DFT results

Q: What does r2SCAN meta-GGA give for monoclinic La2PaPuN6 [#14]?
A: The unsigned on-site spin magnetic moment (Pu, w/ SOC) is 1.21 μ_B.